{"compound": "HfN", "space_group": "P63/mmc", "system": "-1.6% uniaxial strain along [0001]", "method": "PBE", "N(E) within ~0.2 eV of E_F [states/eV per atom]": 0.245, "E_strain [meV per atom]": 4.984, "uniaxial stress (tension positive) [GPa]": -8.420}